Task: estimate the DFT-HSE06 result for a (100)-oriented surface of ScTaO4 [Pmn2_1, No. 31] (5.9 Å film).
Answer: surface energy γ 0.54 J m-2

Q: What does DFT (LDA) give for a (101)-oriented surface of CaFe2Si2 [I4/mmm, No. 139] (10.8 Å film) (remark: doubtful: it includes the strain energy of another functional's geometry)?
A: The surface energy γ is 2.03 J m-2.